N at the Σ9 (114)[1-10] symmetric tilt grain boundary in bcc Mo, number of solute atoms per unit GB area = 1.19 nm⁻²
functional: RPBE
remark: the same calculation in r2SCAN missed its lab check
min. E_seg, E(most stable segregation site) − E(most stable site in bulk Mo): -2.02 eV